[transition-state theory on r2SCAN+rVV10] ZrSiO₄ in non-crystalline form, reaction Si-O + H2O → Si-OH + H-O of one molecule with one Si-O bond, at a single typical bond 1.58 Å long, where the attacked silicon has 4 Si–O bonds and the leaving oxygen has 1 O–Si and 1 O–Zr bonds 140° apart (remark: not checked against measurements; a learned potential made the glass; other bonds change too; includes the molecule's move from another atom, where it may react more easily; the attacked bond doesn't fully break; no tunnelling or back reaction): log₁₀(k0/s⁻¹) at 25 °C, with the zero-point term absorbed into the prefactor k0 = 14.7, log₁₀(k0/s⁻¹) at 400 °C, with the zero-point term absorbed into the prefactor k0 = 13.7, log₁₀(k0/s⁻¹) at 900 °C, with the zero-point term absorbed into the prefactor k0 = 13.4
[scalar-relativistic MP2] nitrogen–sodium neutral-atom pair in isolation, lowest potential curve found, separated-atom asymptote set to zero (remark: not checked against measurements; less sure, as one determinant describes the pair poorly): interatomic potential energy U(r) at r = 2 Å = -0.383 eV
[ωB97M-V/SMD//B3LYP-D4 with 12 explicit outer waters] loss of H⁺ and H₂O from the neutral complex [Hf(C₂O₄)(OH)₂(H₂O)₃] to form [Hf(C₂O₄)(OH)₃(H₂O)]⁻ in water, ligand, in any protonation state: oxalate (remark: this method missed its lab check; the method's mean absolute error on like measurements is 1.6 log units): −log₁₀ Ka (T = 25 °C) = 7.1, standard Gibbs free energy of reaction at 25 °C = 40.5 kJ mol⁻¹
[HSE06 + Boltzmann transport with a constant mean free path] Ni13In9 in C2/m, r2SCAN structure, axes b < c < a (remark: the same calculation in r2SCAN missed its lab check): apparent carrier density 1/(e·abs(⟨RH⟩)) at 295 K = 3.87 ×10²² cm⁻³, Hall mobility at 295 K normalized to a 1 nm mean free path = 0.974 cm2/V·s
[PBE0-D3(BJ)//ωB97X-D3(BJ)] the gas-phase protolysis WH2Cp2 + CH3OH → WH2(CH3O)Cp + CpH (remark: the same calculation in ωB97M-V missed its lab check on transition metals' reaction enthalpies): enthalpy of reaction at 298 K = 133.3 kJ mol⁻¹
[LAK ΔSCF on r2SCAN geometries] amorphous InGaZnO4, O atom (of a hydroxyl; neighbours Ga at 1.97 Å (which has 5 O), Ga at 2.09 Å (5 O), Zn at 2.35 Å (5 O); H at 0.971 Å; 0.97 Å from the defect) at interstitial H (charge -1; as a hydroxyl; nearest metals Ga at 2.5 Å, Ga at 2.5 Å, Ga at 2.8 Å, Ga at 2.9 Å and In at 3.0 Å) (remark: a learned potential made the glass; metals trap two of the electrons, and in HSE06 such forms are almost never as stable as charge +1; includes a lasting rearrangement of the glass; without the cell's charged background, about 0.2 eV higher per unit of positive charge): XPS chemical shift ΔEb of the O 1s level relative to its mean in the defect-free film = 1.30 eV
[TASK on r2SCAN geometries] Si3Ge (P-4m2) with Al on 1.04% of the Si sites (3.8×10²⁰ cm⁻³), ordered alloy, periodic array of neutral dopants, site beside 2 Si and 2 Ge, at the undoped r2SCAN lattice, site symmetry mm2, no spin-orbit coupling (remark: not checked against measurements; another form is close in energy, and other methods may prefer it): energy of the conduction valley at 0.33 of the way from Γ to Z relative to the band edge (undoped host) = 0.254 eV, change on doping in the energy of the conduction valley at 0.33 of the way from Γ to Z relative to the band edge = 0.002 eV
[DFT-LDA] O-deficient Si-doped monoclinic Hf₀.₅Zr₀.₅O₂ (P21/c), 6.25% of cations replaced by Si and 1.56% of O sites vacant without charge compensation, cell and ions relaxed to zero stress, single Hf₁₅Zr₁₅Si₂O₆₃ SQS cell (remark: not checked against measurements): shortest lattice parameter of the pseudocubic cell = 5.068 Å, median of the three pseudocubic lattice parameters = 5.075 Å, longest pseudocubic lattice parameter = 5.271 Å
[HSE06 (partly with r2SCAN force constants) + T-matrix and Boltzmann transport] bixbyite indium oxide, vanadium substitutional on In, In position of site symmetry C2, defect charge +2, electron-phonon scattering not included (remark: the same calculation in r2SCAN missed its lab check on dopants that give free carriers; the defect's scattering is probably a little low): defect density threshold for 10% suppression of κph at room temperature = 4.2e+19 per cm³, defect density threshold for 50% suppression of κph at room temperature = 8.7e+20 per cm³
[HSE06 on r2SCAN geometries] amorphous InGaZnO_x (In/Ga/Zn molar ratio 1/2/1), In atom (bonded to 5 O; 3.45 Å from the defect) at interstitial H (charge -1; as H on metal; nearest metals Zn at 1.7 Å, Ga at 1.9 Å, Zn at 2.6 Å, Ga at 2.9 Å and In at 3.0 Å) (remark: such values missed their lab check, which had only other elements; a learned potential made the glass; usually not the lowest form at this charge; includes a lasting rearrangement of the glass; the sign means little, as η is near 1): ¹¹⁵In quadrupolar coupling constant C_Q = -108 MHz
[r2SCAN meta-GGA] c-Ge (Fd-3m) containing 1.4×10²¹ As atoms per cm³ on lattice sites (3.12 at.%), periodic charge-neutral doping, pristine r2SCAN lattice constants, SOC not included, using the L-valley conduction band edge (remark: not checked against measurements): Fermi energy measured from the bottom of the conduction band for rigid filling of the undoped host bands with as many electrons = 0.530 eV, N(EF) of the undoped host with rigid bands filled to the same electron concentration = 7.2e+21 per eV per cm³
[rev-vdW-DF2] amorphous SiO₂ with 4.1 OH/nm², band of the antisymmetric deformation of SiH3 bonded to O (2 modes per cell) at the reacting site after the step O-H* + SiH3(NiPr2) → O-SiH3* + HNiPr2, in-plane cell area of 1.5 nm² (remark: such values missed their lab check in r2SCAN+rVV10; one small patch, and a learned potential made the glass; the product may have lower forms): intensity-weighted band centre (harmonic) = 923 1/cm
[HISS] zinc-blende Si₀.₅Ge₀.₅ in F-43m, cubic, vanadium at an interstitial site, alloy with ordered site occupancy, spin-only moment 3 μ_B at charge state +2, 4 μ_B at charge state +1 (remark: such values missed their lab check): relaxation energy in charge state +2, from the equilibrium geometry of charge state +1 = 0.02 eV, Huang–Rhys factor S for relaxation in charge state +2 from the geometry of charge state +1 = 0.87, 1D effective phonon energy ħΩ, charge +2, +2/+1 CCD = 22 meV, relaxation energy in charge state +1, from the equilibrium geometry of charge state +2 = 0.02 eV, Huang–Rhys factor S for relaxation in charge state +1 from the geometry of charge state +2 = 0.86, 1D effective phonon energy ħΩ, charge +1, +2/+1 CCD = 22 meV
[DD-RSH-CAM] B-niobium pentoxide in C2/c, monoclinic, Mo substitutional on Nb: FWHM at room temperature of the luminescence from hole capture by a centre of charge 0 = 0.78 eV
[rev-vdW-DF2] dissociation of adsorbed AlClI into adsorbed AlI and Cl on the Al/Co-terminated CoAl(110) surface (remark: this method missed its lab check; a bond is so stretched that an adsorbate may be little more than its pieces; the barrier may be far too high, as the path may not begin at the reactant's lowest pose): ETS − EIS, with the adsorbed reactant as initial state = 1.00 eV
[DD-RSH-CAM] rutile magnesium fluoride in P4₂/mnm, tetragonal, Mo at an interstitial site (remark: this charge state isn't settled): nearest-neighbour Mo–F distance, charge state -1 = 2.30 Å
[RPBE//rev-vdW-DF2] monoclinic AlCu in C2/m, monoclinic, (111) facet, outer planes as cut: Cu2/Al/Al/Cu at depths of 0.0/0.3/0.4/1.1 Å, axes: 12.1 × 4.1 × 6.9 Å (remark: not checked against measurements): E_vac − EF = 4.33 eV
[r2SCAN+rVV10] initially bare AlN(10-10), after adsorbing 19.4 H per nm², 0.93 nm² cell (remark: a rebuilt layer, which a real surface needn't reach): q_H from Bader charge analysis, averaged over added H with 1 N in the first coordination shell = 0.38 e, mean bonded H-N interatomic distance, added H attached to 1 N = 1.024 Å
[transition-state theory on rev-vdW-DF2//r2SCAN+rVV10] clean (110) facet of W, reaction Mo(C6H6)2 → Mo(C6H6)* + C6H6* at a full inhibitor layer of acetylacetone (enol) (bound by Hacac → C5H7O2* + ½ H2; 2.7 per nm²), lateral cell area 1.48 nm², under 10 Pa of gas (remark: not checked against measurements; a structure isn't fully relaxed; from a constrained structure, not a true saddle; the final products' energy is unknown; the inhibitors move aside, over an unknown barrier; with estimated vibrations): log10 of the net rate per site in s⁻¹ at 150 °C, ignoring competing reactions = -65.3, log10 of the net rate per site in s⁻¹ at 250 °C, ignoring competing reactions = -53.1, log10 of the net rate per site in s⁻¹ at 350 °C, ignoring competing reactions = -44.8
[CCSD(T)//ωB97X-D3(BJ)] dissociative electron ionisation of an isolated WSF₃ molecule giving neutral WSF₂, F⁺ and 2 outgoing electrons (remark: not checked against measurements; some of this molecule's thresholds have a large triples correction): 0 K thermochemical threshold energy = 22.09 eV
[transition-state theory on r2SCAN+rVV10] pristine TiN(100), reaction MoO2Cl2 → MoO2Cl* + Cl* at a full inhibitor layer of CF3COOH (bound by CF3COOH → C2O2F3* + ½ H2; 5.6 per nm²), lateral cell area 1.78 nm², under 10 Pa of gas (remark: not checked against measurements; a higher saddle may lie on the way; its electronic state is in doubt; with estimated vibrations): log₁₀ of the Arrhenius prefactor for the surface reaction starting from the adsorbed state, in s⁻¹, at 400 °C = 10.5, lg(k/s⁻¹) for the reaction starting from the adsorbed state, 400 °C = -12.1
[scalar-relativistic r2SCAN] an isolated pair of neutral Y and Pt atoms, lowest electronic state found: energy difference ΔE between the second-lowest and lowest electronic configurations found at a separation of 0.8 Å = 0.01 eV, energy difference ΔE between the second-lowest and lowest electronic configurations found at a separation of 0.9 Å = 0.50 eV, energy difference ΔE between the second-lowest and lowest electronic configurations found at a separation of 1 Å = 0.50 eV, energy difference ΔE between the second-lowest and lowest electronic configurations found at a separation of 1.1 Å = 0.46 eV, energy difference ΔE between the second-lowest and lowest electronic configurations found at a separation of 1.2 Å = 0.33 eV, energy difference ΔE between the second-lowest and lowest electronic configurations found at a separation of 1.3 Å = 0.14 eV
[PBE0-D3(BJ)//ωB97X-D3(BJ)] gas-phase protolysis Rh(C2H4)2Cp + N2H4 → Rh(NH2NH)(C2H4)2 + CpH (remark: the same calculation in ωB97M-V missed its lab check on activation energies): enthalpy of activation at 298 K (singlet pathway, from separated reactants) = 124.7 kJ mol⁻¹
[r2SCAN+rVV10 with PBEsol's Born charges and ε∞] anatase cell of 8 TiO₂ units with 1 of its titanium atoms replaced by zirconium, (001) film at -2% biaxial strain, space group P1, the ideal anatase cell's axes a ≤ b, single domain at 0 K and fixed strain (remark: this method missed its lab check): mean zero-frequency dielectric permittivity ε(0) = 36.4, out-of-plane static κ = 25.8, static dielectric tensor component εaa = 41.7, b-axis static dielectric constant = 41.7, total (ionic + electronic) dielectric constant in the c direction = 25.8
[HSE06 hybrid DFT] beta-silicon carbide, C vacancy defect next to an O substitutional on C, polytype 3C, defect charge +1, total spin 1/2, point group close to Cs: integrated spin density summed over all C sites = 0.36 electrons, integrated spin density summed over all O sites = -0.01 electrons, integrated spin density summed over all Si sites = 0.65 electrons
[r2SCAN meta-GGA] amorphous In-Ga oxide (In:Ga = 3:1), O atom (bonded to 4 In; to 3 In without the defect; 3.57 Å from the defect) at an O vacancy (charge 0; the missing O was bonded to 3 In and 1 Ga; nearest metals In at 1.9 Å, In at 2.2 Å, In at 2.5 Å, Ga at 3.1 Å and Ga at 3.5 Å) (remark: not checked against measurements; a learned potential made the glass; it may ionize in a larger cell; includes a lasting rearrangement of the glass; with the core hole its sign may differ): ΔEB(O 1s, initial state) with respect to the pristine-film O average = -0.15 eV, O 1s binding energy shift in the initial-state approximation, relative to the same atom without the defect = -0.03 eV
[r2SCAN+rVV10] SrSnO₃ perovskite, (111) epilayer, 0% equibiaxial strain, Pnma (remark: not checked against measurements): VBM O fraction = 0.95, O contribution to the conduction band minimum = 0.49, Sn contribution to the conduction band minimum = 0.46
[HSE06 on r2SCAN geometries] a-GaZnO (Ga:Zn = 1:5), O atom (neighbours Ga at 1.87 Å (which has 3 O), Zn at 1.92 Å (4 O), Zn at 2.06 Å (4 O), Zn at 2.19 Å (4 O); 2.81 Å from the defect) at an O vacancy (charge +1; the missing O was bonded to 2 Ga and 1 Zn; nearest metals Ga at 1.6 Å, Zn at 2.0 Å, Ga at 2.9 Å, Zn at 3.0 Å and Ga at 3.4 Å) (remark: a learned potential made the glass; this form is never the stable one in HSE06): Ns↑ − Ns↓ in the atom's PAW sphere = 0.007 electrons, p component of the local spin magnetization in the PAW sphere = 0.064 electrons
[DFT (PBEsol)] polar orthorhombic (Pca21) HfO2 with Nd on 6.25% of the cation sites and compensating vacancies on 1.56% of the O sites, stress-free, one quasi-random Hf30Nd2O63 cell: direction-averaged clamped-strain static permittivity = 22.9, εaa(0) at fixed strain, a being the long axis = 20.4, constant-strain static dielectric constant, b-axis component = 24.7, static relative permittivity εr along the polar c-axis at constant strain = 23.7
[r2SCAN+rVV10] (3-aminopropyl)triethoxysilane adsorbed on bare RuO2(110), molecular adsorption, coverage 0.85 nm⁻² (remark: the slab's magnetism is unchecked; the slab's magnetism is probably much exaggerated; at best metastable, as a reacted form is lower in r2SCAN+rVV10): shortest interfacial C-Ru bond, adsorbate C to substrate Ru = 2.57 Å, shortest interfacial O-Ru bond, adsorbate O to substrate Ru = 2.25 Å, shortest interfacial N-Ru bond, adsorbate N to substrate Ru = 2.16 Å, shortest interfacial H-Ru bond, adsorbate H to substrate Ru = 2.06 Å, shortest hydrogen bond donated by the adsorbate's N-H group, H···O distance = 2.10 Å, largest Δr(Si–O) upon adsorption = 0.069 Å
[transition-state theory on optB88-vdW//r2SCAN+rVV10] amorphous HfO₂ with 6.7 OH/nm², reaction O-H* + HfCl4 → O-HfCl3* + HCl at a full inhibitor layer of trimethoxy(phenyl)silane (bound by SiPh(OMe)3 + H* → SiC8H11O2* + CH4O; 2.5 per nm²), less one molecule per cell,, lateral cell area 1.19 nm², under 10 Pa of gas (remark: not checked against measurements; one patch of a glass that a learned potential made; the reference layer relaxed to a lower form; with estimated vibrations): log10 of the net rate per site in s⁻¹ at 150 °C, ignoring competing reactions = -7.5, log10 of the net rate per site in s⁻¹ at 250 °C, ignoring competing reactions = -3.5, log10 of the net rate per site in s⁻¹ at 350 °C, ignoring competing reactions = -0.9
[r2SCAN on r2SCAN+rVV10 geometries] hydrogen-free a-SiOC containing 9 at.% carbon (Si₄₂C₁₀O₆₄ cell), reaction Si-C + HF → Si-F + H-C of one molecule with one Si-C bond, single typical site, bond length 1.89 Å, target Si coordination: 3 O and 1 C, leaving C coordination: 4 Si, angles to the bond at C: 107°, 114°, 117° (remark: not checked against measurements; the glass is a bond-switching model): insertion energy of the intact molecule from the gas phase to a site beside the bond in the empty glass = -0.26 eV